Task: estimate the HSE06 result for aluminum-site potassium (K_Al) in ordered In0.5Al0.5P (space group P-4m2).
Answer: distance from the K atom to its nearest neighbour, P (charge +1) 2.96 Å, displacement of the K atom from the lattice site (charge +1) 0.65 Å, distance from the K atom to its nearest neighbour, P (charge 0) 2.87 Å, displacement of the K atom from the lattice site (charge 0) 0.75 Å, distance from the K atom to its nearest neighbour, P (charge -1) 2.82 Å and displacement of the K atom from the lattice site (charge -1) 0.60 Å

Task: estimate the DD-RSH-CAM result for aluminum-site potassium (K_Al) in ordered Ga0.25Al0.75P (space group P-43m) (ordered phase of the alloy).
Answer: distance from the K atom to its nearest neighbour, P (charge +3) 3.02 Å, displacement of the K atom from the lattice site (charge +3) 0.95 Å, distance from the K atom to its nearest neighbour, P (charge +1) 2.85 Å, displacement of the K atom from the lattice site (charge +1) 0.68 Å, distance from the K atom to its nearest neighbour, P (charge 0) 2.78 Å and displacement of the K atom from the lattice site (charge 0) 0.71 Å